| crystal | space group | method | remark | result |
|---|---|---|---|---|
| AgCoF5 | C2/c, No. 15 | hybrid DFT (HSE06) | - | net magnetic moment 0.00 μB/atom |
| Nd2Fe15Co2 | R-3m, No. 166 | DFT (r2SCAN) | 4f levels left out | calculated band gap 0.00 eV |
| AgCr3O8 | C2/m | r²SCAN+U | - | volume 13.3 Å³/atom |
| spinel MnRh2O4 | - | the RPA on formation and cohesion (on r²SCAN's orbitals) | from α-Mn and O2 molecules | formation energy by the RPA -1.222 eV per atom |
| Hf4BN3 | P6_3/mmc, No. 194 | the RPA on the bulk modulus (on r²SCAN's orbitals) | - | bulk modulus by the RPA 253 GPa |
| MnNbF6 | Fm-3m | r²SCAN+U | - | formation energy -3.15 eV/atom |
| Ba8Y4CuMo3O24 | I4/m, No. 87 | hybrid DFT (HSE06) | - | net magnetic moment 0.00 μB/atom |
| GdAgTe2 | P-421m | hybrid DFT (HSE06) | the magnetic order is undecided | net magnetic moment 0.00 μB/atom |